RPBE on rescaled r2SCAN geometries predicts that He at a vacancy trap on the Ta sublattice of TaC (Fm-3m, No. 225) (remark: not checked against measurements) has a common logarithm of the vacancy content per matrix atom that puts half of the He in He–vacancy complexes at 100 °C of -66.7, a common logarithm of the vacancy content per matrix atom that puts half of the He in He–vacancy complexes at 400 °C of -37.1 and a common logarithm of the vacancy content per matrix atom that puts half of the He in He–vacancy complexes at 800 °C of -23.4.
r2SCAN+rVV10 on rescaled r2SCAN geometries gives He at a vacancy trap on the Al sublattice of AlTi (P4/mmm, No. 123) (remark: not checked against measurements; run without spin, though r2SCAN would give the crystal moments) a common logarithm of the vacancy content per matrix atom that puts half of the He in He–vacancy complexes at 100 °C of -31.0, a common logarithm of the vacancy content per matrix atom that puts half of the He in He–vacancy complexes at 400 °C of -17.7 and a common logarithm of the vacancy content per matrix atom that puts half of the He in He–vacancy complexes at 800 °C of -11.6.
r²SCAN predicts that He trapped at a vacancy of Rh in RhSi (Pnma) (remark: not checked against measurements) has a common logarithm of the vacancy content per matrix atom that puts half of the He in He–vacancy complexes at 100 °C of -31.0, a common logarithm of the vacancy content per matrix atom that puts half of the He in He–vacancy complexes at 400 °C of -17.4 and a common logarithm of the vacancy content per matrix atom that puts half of the He in He–vacancy complexes at 800 °C of -11.2.
r²SCAN gives He trapped at a vacancy in Ta (P42/mnm) (the lowest of the inequivalent Ta sites) (remark: not checked against measurements) a common logarithm of the vacancy content per matrix atom that puts half of the He in He–vacancy complexes at 100 °C of -20.5, a common logarithm of the vacancy content per matrix atom that puts half of the He in He–vacancy complexes at 400 °C of -11.5 and a common logarithm of the vacancy content per matrix atom that puts half of the He in He–vacancy complexes at 800 °C of -7.3.